Computed values

tetragonal Ti₂NbGe₂ (space group P4/mbm) by r2SCAN => plasma frequency anisotropy ω_p,mid/ω_p,max along the principal axes 0.85, solar absorptance α_s (flat surface) 46 %, visible light transmission (VLT) at 10 nm film thickness 24 %, localised surface plasmon Q factor (−ε_1/ε_2) for 633 nm light 0.00, reflectance at 633 nm 50 %, reflectance contrast between polarisations at 633 nm 1 points
Ta8Os (space group R-3) by r²SCAN+rVV10 => magnetization M 0.0 μB per atom
orthorhombic Ca₂InSbN₄ (space group Pmn2₁), (120) face by r2SCAN => surface energy 1.0 J/m²
Al2Te3 (space group Cc) by perturbation theory (r²SCAN) => ε_∞ (AMSET input) 7.0
orthorhombic SrZr₂O₅ (space group Pnma) by r²SCANh => volume 15 A^3/atom
tetragonal Fe₅Pd₇ (space group P4/mmm) by r²SCAN, at 300 K with vibrations => phonon-corrected volume V at 300 K from the r2SCAN meta-GGA 14.12 A^3/atom
anti-CdI2-type Ta₂C by the Boltzmann equation for a metal (r²SCAN, scaled by Ziman's formula, with PBEsol's spin-orbit correction) => ρ_ph(77 K) from Ziman's resistivity formula 3.45 μΩ-cm
tetragonal Sc₂GaSn₃ (space group I4₁/amd) by the bands' velocities (r²SCAN, with PBEsol's spin-orbit correction) => plasma frequency (r2SCAN, with any SOC correction) 4.51 eV
cubic ScZrRu₂ (space group Fm3̄m) by r2SCAN => volume 17 A^3/atom
rhombohedral Rb₃BiO₄ (space group R3c) by HSE06 => calculated electronic band gap 3.3 eV
hexagonal ScMgSbTe (space group P6₃mc) by r²SCAN+rVV10 => rigidity modulus 30 GPa, Young's modulus 78 GPa
SrPd2Ga2 (space group P4/nmm) by anisotropic Eliashberg theory in r²SCAN => T_c (anisotropic Eliashberg, r2SCAN, any SOC correction included) 1.5 K
orthorhombic UWO₅ (space group P222₁), temperature: 300, mass of: W, mass: 48.0 by Boltzmann equation in r²SCAN, with W's mass set to 48 => mean fractional linewidth ⟨Γ/ω⟩ at T = 300 K from the phonon BTE (r2SCAN, one element assigned a different mass) 1.68 %, relative coherence contribution to the lattice thermal conductivity at 300 K (BTE, r2SCAN, one element's mass changed) 4.03 %, four-phonon contribution to the total scattering rate of heat-carrying phonons at 300 K with one element's mass modified (BTE, r2SCAN) 8.5 %, mean free path above which phonons carry half of the heat at 300 K (Boltzmann transport equation, r²SCAN, altered mass for one element) 23.3 nm
Zr4AuIn3 (space group P4/mmm) by r2SCAN => formation energy per atom -0.4 eV/atom
joséite-A (Bi₄TeS₂) by r²SCAN+rVV10 => formation energy per atom -0.2 eV/atom
tetragonal Cd₄BeTe₅ (space group I4̄), (310) face by r2SCAN => surface energy 0.4 J/m²
Y3CoO6 (space group Cmc21) by r²SCAN+U => thermal-conductivity-weighted median phonon mean free path Λ_50 at 300 K (Boltzmann transport, r2SCAN with Hubbard U) 34.2 nm, 4-phonon to total scattering rate ratio τ_4ph⁻¹/τ_tot⁻¹ for heat-carrying modes (phonon BTE, r2SCAN+U, 300 K) 5.5 %
monoclinic Ag₃P₁₁ (space group Cm) by r2SCAN => magnetization M 0.0 μB per atom
Gd2Co7-type Pr₂Ni₇ by r2SCAN (remark: 4f levels left out) => calculated electronic band gap 0.0 eV
monoclinic Sc₃Se₂S₂ (space group C2/m) by LDA => μ_s (repulsion due to spin fluctuations) 0.07
KInTe2 (space group I-42d) by r²SCAN+rVV10 => formation energy per atom -0.8 eV/atom
monoclinic Ca₂GeV₂O₈ (space group C2/m) by Meep, on r²SCAN+U with the gap of HSE06 => wire-grid PER at 365 nm 2.3 dB, transmission of the wire grid at 365 nm 88 %
monoclinic ScGaO₃ (space group C2/m) by HSE06, on the structure from r²SCAN, of the electrons alone, at long wavelengths => Δn (HSE06) 0.078, refractive index n (HSE06) 1.898
monoclinic Fe₄Ti₂O₉ (space group Cc) by r²SCAN+U with the gap of HSE06, with independent particles => film extinction coefficient at 248 nm 1.06, film RI at 248 nm 2.52
HgB4O7 (space group Pmn21) by Boltzmann equation in r²SCAN => relative coherence contribution to the lattice thermal conductivity at 300 K (BTE, r2SCAN) 6.23 %, ratio of κ_L in the most conductive direction to that in the least conductive at 300 K (Boltzmann transport, r²SCAN) 2.11, r2SCAN BTE phonon thermal conductivity κ_ph in the direction of poorest heat conduction at 300 K 4.44 W/mK, average phonon linewidth-to-frequency ratio at 300 K from the Boltzmann transport equation with r2SCAN 1.16 %, r2SCAN direction-averaged lattice thermal conductivity κ_L at 300 K 7.33 W/mK
tetragonal Pr₂Pd₄P₃ (space group I4̄m2), (114) face by r2SCAN => surface energy 1.2 J/m²
Si, temperature: 600, bands: hse06, carriers: holes, doping: 19 by phonons at Γ and the response to a field (r²SCAN) => static dielectric constant used in AMSET 11.7
Pb3TiO5 (space group Pmmn) by r2SCAN => mass per unit volume 8.26 g/cm³, energy relative to the most stable decomposition products 10 meV per atom, atomisation energy per atom 5.00 eV/atom
trigonal Al₂CS (space group P3̄m1), temperature: 900, bands: hse06, carriers: holes, doping: 19 by strained cells' stresses (r²SCAN+rVV10) => longitudinal modulus used as AMSET input 109 GPa
Pr3Si2S8I (space group C2/c), (20-1) surface by r²SCAN+rVV10 (remark: 4f levels left out) => VBM depth below vacuum 6.5 eV
orthorhombic InAl₂N₃ (space group Cmc2₁) by a fit to the RPA's screening (on r²SCAN's bands) => range-separation parameter of the model dielectric function 1.38 Å⁻¹
monoclinic In₂SiO₅ (space group C2/c) by HSE06 => calculated direct band gap 3.55 eV, calculated E_g^SOC 3.52 eV, mass per unit volume 5.62 g/cm³, energy relative to the most stable decomposition products 16 meV per atom